Calculated properties

r2SCAN+rVV10 run on bare (010) surface of NiSi (space group Pnma, b < a and b < c), surface Si atom (bonded to 4 Ni, and to S of the adsorbate; level with the adsorbate-free surface's top heavy atom) beside reacted BuSH (split into C4H9S (on Si) and H (on Si)), coverage 0.89 per nm² (remark: the thin slab distorts; the surface is metastable, as it has a lower form; other products may be lower) finished: distance from Si to its nearest bonded Ni neighbour = 2.27 Å, distance from Si to its farthest bonded Ni neighbor = 2.34 Å, silicon–sulfur bond distance to the adsorbate = 2.34 Å
rev-vdW-DF2 run on NiI adsorbed on the (100) facet of NiAl with Al as the terminating layer finished: net Bader charge of the adsorbate = -2.00 e, work function change upon adsorption at one adsorbate per 1.0 nm² = 0.30 eV, highest harmonic vibrational frequency of the adsorbate = 231 cm^-1
RPBE on rescaled rev-vdW-DF2 geometries run on single substitutional Zr impurity in the surface plane of Cu(111) (remark: the same calculation in rev-vdW-DF2 missed its lab check on pure metals) finished: energy to replace one copper atom with zirconium using the elemental solids as reservoirs = 0.36 eV, segregation energy E_seg with respect to the same type of site at a depth of 4.1 Å (negative if this site is favoured) = -0.07 eV
optB88-vdW//rev-vdW-DF2 run on reaction Ti(N(CH3)2)Cl* → TiCl* + N(CH3)2* on Si/Ti-terminated C54-TiSi2(131) (axes a < b < c) (remark: this method puts whole depositions too far uphill) finished: reaction energy with each species adsorbed separately = 1.07 eV
HSE06 on r2SCAN+rVV10 geometries run on zinc-blende AlN doped with 6.25% Mg on the cation sublattice and compensated by 2.08% vacancies on the N sublattice, stress-free, one quasi-random Al45Mg3N47 cell (remark: not checked against measurements) finished: valence-band maximum relative to that of the wurtzite phase, aligned at the anions = 0.05 eV, E_CBM − E_CBM(wurtzite), aligned at the anions = -0.37 eV
harmonic transition-state theory on rev-vdW-DF2 run on dissociation of adsorbed SiClI3 into SiClI2* and I* on Si-terminated Mo5Si3(110) (remark: this method missed its lab check on barriers) finished: log₁₀ of the forward rate constant k_f (s⁻¹) at 200 °C = -0.3, log₁₀ of the forward rate constant k_f (s⁻¹) at 300 °C = 2.0, log₁₀ of the forward rate constant k_f (s⁻¹) at 400 °C = 3.6, log10 k_b (s⁻¹ per site, unit coverages) at 300 °C = -3.0, log10 γ at 300 °C, γ = reaction probability per gas-surface collision = 0.0
HSE06 hybrid DFT run on rutile germanium dioxide, N on the O site (N_{O}), net spin 1 μB at charge 0 and 0 μB at charge -1 (remark: such values missed their lab check) finished: E(q = 0, R_eq of q = -1) − E(q = 0, R_eq of q = 0) = 1.18 eV, Huang-Rhys parameter for charge state 0, from the relaxed geometry of charge state -1 = 21, effective harmonic phonon energy of the q = 0 potential energy curve in the 0/-1 configuration coordinate diagram = 48 meV, E(q = -1, R_eq of q = 0) − E(q = -1, R_eq of q = -1) = 1.19 eV, Huang-Rhys parameter for charge state -1, from the relaxed geometry of charge state 0 = 20, effective harmonic phonon energy of the q = -1 potential energy curve in the 0/-1 configuration coordinate diagram = 51 meV
HSE06 on r2SCAN geometries run on trigonal silicon nitride (P31c), α-Si3N4-type structure, in shear on (11-20) along [0001], other stresses relaxed (remark: the same calculation in r2SCAN missed its lab check; the indices depend on the axes' setting, which may be turned 180° about c from the usual one) finished: τ_ideal (est. at r2SCAN γ_peak) = 32.1 GPa
TASK run on N_O near the SiO2/Al0.25Ga0.75N polar-face interfaces, 2.2 Å into the amorphous SiO2 from interface 1, the metal face, (0001), of Al0.25Ga0.75N against SiO2, at a site bonded to 2 Si (remark: one site in one model; includes a wider rearrangement of the stack; the same calculation in HSE06 missed its lab check) finished: +2/+1 trap level above the Al0.25Ga0.75N valence band edge = 0.26 eV, 0/-1 trap level above the Al0.25Ga0.75N valence band edge = 0.38 eV
r2SCAN+rVV10 run on bilayer of GaSe-type Ga2SSe (S-Ga-Ga-Se from the bottom) in AbbA BaaB stacking, sites lettered from the bottom, anions in capitals (remark: not checked against measurements) finished: VBM relative to the vacuum level above (at 0.17 of the way from Γ to K) = -5.745 eV, layer 1 contribution to the VBM (layers counted from the bottom) = 65 %, layer 2 contribution to the VBM (layers counted from the bottom) = 35 %, E_CBM at M w.r.t. the vacuum above the top surface = -3.621 eV, wavefunction weight on layer 1 from the bottom at the conduction band edge E_c = 16 %, wavefunction weight on layer 2 from the bottom at the conduction band edge E_c = 84 %
r2SCAN ΔSCF run on 4H-silicon carbide (P63mc), P-Be pair (P_{C}–Be_{Si}), 4H polytype, charge -1, on the Si site with 4 C at 1.89 to 1.90 Å and the C site with 4 Si at 1.89 Å, atom: P with 1 Be at 2.05 Å and 3 Si at 2.14 Å, part of the defect (remark: such values missed their lab check, which had only other elements) finished: P 2p binding energy minus that of phosphorus substituting for silicon in charge state +1 = -4.51 eV, P 2p initial-state CLS vs. P_Si (q = +1) = -4.44 eV, core-hole screening contribution to the P 2p binding-energy shift with respect to substitutional P_Si with charge +1 = -0.07 eV
rev-vdW-DF2 run on the reaction Al(CH3)ClF* → AlClF* + CH3* on Al-terminated D023-ZrAl3(110) (remark: this method missed its lab check; the top lies below the separated reactants or products) finished: energy barrier for the surface reaction from the adsorbed initial state = 0.37 eV, apparent activation barrier, referenced to the gas-phase reactant = -1.63 eV
r2SCAN meta-GGA run on monoclinic hafnium oxide, S-Lu pair (S_{O}–Lu_{Hf}), charge +3, at a 3-fold site of O, C1 symmetry, local vibrational mode: the 2nd highest of 2, mainly a stretch of O-S (remark: its lab check passed, but had no case like this; may lie within the host's longitudinal optical band) finished: Δω_harm (³²S → ³⁴S, defect S atom) = -7.0 cm^-1
DFT-LDA run on BaZrO3 perovskite (1 Ba_Zr + 1 O vacancy per 8 f.u.), lowest arrangement found, stress-free, space group P1, pseudocubic axes a ≤ b ≤ c (remark: the same calculation in r2SCAN+rVV10 missed its lab check; the cell is polar, so this may be a frozen ferroelectric's response) finished: soft-mode frequency (E ∥ a) = 229 cm^-1, soft TO mode frequency for E ∥ b = 199 cm^-1, frequency of the c-polarised soft phonon = 194 cm^-1, proportion of the ionic dielectric response along a arising from the soft phonon = 0.14, fraction of the b-axis ionic permittivity due to the soft mode = 0.20, relative contribution of the soft mode to the lattice dielectric constant along c = 0.22
r2SCAN+rVV10 run on NbN(100) surface carrying 15.5 adsorbed hydrogen atoms per nm², with no adsorbates beforehand, 0.78 nm² cell (remark: a rebuilt layer, which a real surface needn't reach) finished: vacuum level relative to the Fermi level = 3.08 eV, work function change relative to the unmodified surface = -0.10 eV
r2SCAN+rVV10 on rev-vdW-DF2 geometries run on unpassivated θ-TaN(0001), Ta-terminated, ordered monolayer of the amine C10H6F17N (R-NH2 → RNH2*, R = 1H,1H,2H,2H-perfluorodecyl), 3.84 molecules per nm², 2 per cell (remark: not checked against measurements; the uncoated surface has a lower, rebuilt form) finished: ΔE_rxn per molecule (vs uncoated surface + gas, negative if favourable) = -2.11 eV